Simulation summary

crystal & case & method & remark & result \\
\hline
Si(111) surface covered with adsorbed chlorine & reaction GeH4(g) + Cl* → H* + GeH3Cl(g) (exchange with a surface group; the two bonds swap partners) at a surface Si atom, 1.15 nm² cell & transition-state theory on HSE06-D3(BJ)//r2SCAN+rVV10 with a ωB97M-V cluster correction & not checked against measurements & log10 of the reaction rate per free site in s⁻¹ from the gas at 1 Torr and 400 °C -14.3; log10 of the reaction rate per free site in s⁻¹ from the gas at 1 Torr and 600 °C -10.4; log10 of the reaction rate per free site in s⁻¹ from the gas at 1 Torr and 800 °C -7.9; log10 of the reaction rate per free site in s⁻¹ from the gas at 1 Torr and 1000 °C -6.2 \\
a-SiO2 with Si-CH3 species at an areal density of 4.1 nm⁻² & etch step (*O)3Si(CH3) + HF(g) → (*O)3SiF + CH4(g) (HF replacing CH3), at the Si that starts bonded to O at 1.61, O at 1.64, O at 1.66 and C at 1.84 Å, whose 1.84 Å bond breaks, 1.45 nm² cell & transition-state theory on RPBE//r2SCAN+rVV10 & r2SCAN+rVV10 missed its lab check on barriers; may include the release of crowding strain; one patch of a glass that a learned potential made; one site of one small amorphous model & log10 of the reaction rate per free site in s⁻¹ from the gas phase at 1 Torr and 25 °C -28.3; log10 of the reaction rate per free site in s⁻¹ from the gas phase at 1 Torr and 250 °C -15.1; log10 of the reaction rate per free site in s⁻¹ from the gas phase at 1 Torr and 600 °C -8.0; log10 of the forward rate constant (s⁻¹) at 25 °C, starting from the adsorbed reactant -22.1; log10 of the forward rate constant (s⁻¹) at 250 °C, starting from the adsorbed reactant -7.7 \\